We ran transition-state theory on optB88-vdW//r2SCAN+rVV10 on the reaction O-H* + Mo(C6H6)2 → O-Mo(C6H6)(C6H6·H)* on β-Si3N4(0001) with 6.0 OH/nm² and 6.0 NH/nm² (1.50 nm² cell, gas at 10 Pa) (remark: r2SCAN+rVV10 missed its lab check on sticking probabilities; a lower path may exist; the slab has a lower form) and found that its Arrhenius activation energy at 250 °C, relative to the adsorbed state is 1.39 eV, its log10(k/s⁻¹) from the adsorbed state at 250 °C is -0.8 and its log10 of the reverse rate constant in s⁻¹ at 250 °C is 3.8.

We ran r2SCAN+rVV10 on a C atom (bonded to 3 H and N; one of 2 alike) of intact adsorbed SiMe3(NMe2) on amorphous Al2O3 surface at a coverage of 7.2 F atoms per nm² (coverage 0.90 per nm²) (remark: one small patch, and a learned potential made the glass; the surface is metastable, as it has a lower form; a bond of the surface opens) and found that its internuclear distance of the carbon-hydrogen bond is 1.09 angstrom, its internuclear distance of the carbon-nitrogen bond is 1.51 angstrom and its z coordinate relative to the highest non-hydrogen atom of the slab without adsorbate is 0.8 angstrom.

We ran HSE06-D3(BJ)//r2SCAN+rVV10 on the reaction O-Sn(NMe2)3* + O3 → O-Sn(NMe2)2(NMeCH2-OOOH)* (oxidant's insertion; following O-H* + Sn(NMe2)4 → O-Sn(NMe2)3* + HNMe2; the grafted Sn is bonded to one O of the surface) on α-cristobalite SiO2(101) terminated by 4.9 non-geminal single silanol groups per nm² (1.63 nm² cell) (remark: not checked against measurements; a higher saddle may lie on the way; a lower path may exist; one determinant describes ozone poorly) and found that its ETS relative to separated reactants is -0.31 eV and its reverse barrier relative to an intermediate state is 2.29 eV.

When an O atom (bonded to 2 Ga and 1 Zn; 3.34 Å from the defect) at interstitial H (charge +1; as a hydroxyl; nearest metals In at 2.4 Å, In at 2.6 Å, Ga at 2.9 Å, Ga at 3.0 Å and Zn at 3.2 Å) in amorphous InGaZnO4 with a low mass density of 5.24 g cm⁻³ is calculated with HSE06 on r2SCAN geometries (remark: such values missed their lab check; a learned potential made the glass), the ¹⁷O NMR quadrupolar coupling parameter C_Q is -4.98 MHz.

When the gas-phase reaction WOF4(thf) → WOF4 + THF (thf: tetrahydrofuran) is calculated with a collision-limit estimate on CCSD(T)//PBE0-D3(BJ) (remark: not checked against measurements), the maximum possible log10 k∞ at 200 °C, k∞ in s⁻¹ is 6.7, the maximum possible log10 k∞ at 300 °C, k∞ in s⁻¹ is 8.7 and the maximum possible log10 k∞ at 400 °C, k∞ in s⁻¹ is 10.1.

We ran B2GP-PLYP-D3(BJ)//ωB97X-D3(BJ) on gaseous Ir(OH) (name: hydroxoiridium) (remark: not checked against measurements; a ground state's spin is unsure; not a one-electron transition, so may not be a spectrum's first strong band) and found that its vertical detachment energy (VDE) of the anion is 1.41 eV.

We ran r2SCAN+rVV10 on the reaction Ge2H6(g) → GeH3* + GeH3* (dissociative adsorption; the two halves go to facing atoms of two dimer rows) at whichever two nearby dimer atoms give the lowest path (bare Si and bare Si) on bare Si(001)-2×1 in a supercell containing four dimers (1.18 nm² cell) (remark: this method missed its lab check on barriers; a spin crossing wasn't calculated; a state with two lone dangling bonds may have a lower, spin-polarized form) and found that its activation energy with respect to the adsorbed reactant is 0.61 eV, its ETS relative to separated reactants is -0.10 eV and its overall barrier height, largest energy difference between any state and a later, higher one is 0.61 eV.

When molybdenum (space group Im-3m, #229) (in tension along [110], other stresses relaxed) is calculated with r2SCAN (remark: past the first instability in r2SCAN), the transverse strain along [001] at 37.5% tensile strain is -4.6 %.

We ran optB86b-vdW on r2SCAN geometries on Ti diffusing by the vacancy mechanism in hafnium nitride (space group Fm-3m, #225) (on Hf's site, paired with a vacancy of Hf) (remark: the same calculation in r2SCAN missed its lab check) and found that its extrinsic diffusion activation energy (fixed vacancy concentration) is 4.18 eV.

We ran harmonic transition-state theory on RPBE//rev-vdW-DF2 on the reaction CH3CCHC(CH2)O* → CH3CCHCCH2* + O* on Ni/Si-terminated NiSi(111) and found that its decadic logarithm of the forward rate coefficient in s⁻¹ at 200 °C is 4.2, its decadic logarithm of the forward rate coefficient in s⁻¹ at 300 °C is 5.9, its decadic logarithm of the forward rate coefficient in s⁻¹ at 400 °C is 7.1 and its common logarithm of the rate constant of the back reaction in s⁻¹ per site, at 300 °C and unit coverages is -6.6.

When a free-standing (-101) slab of monoclinic (P21/c) HfO2 with 12 cation layers (bare) is calculated with r2SCAN+rVV10 (remark: not checked against measurements), the mean d(M–O_2c) at the surface is 2.01 angstrom, the average Bader charge on surface O atoms bonded to 2 cations is -1.27 e, the mean d(M–O_3c) at the surface is 2.11 angstrom and the average Bader charge on surface O atoms bonded to 3 cations is -1.30 e.

When the dissociation of adsorbed AlH(N(CH3)2) into adsorbed AlH and adsorbed N(CH3)2 on W(110) is calculated with harmonic transition-state theory on RPBE//rev-vdW-DF2, the decadic logarithm of the forward rate coefficient in s⁻¹ at 200 °C is 6.8, the decadic logarithm of the forward rate coefficient in s⁻¹ at 300 °C is 8.0, the decadic logarithm of the forward rate coefficient in s⁻¹ at 400 °C is 8.8 and the common logarithm of the rate constant of the back reaction in s⁻¹ per site, at 300 °C and unit coverages is 7.6.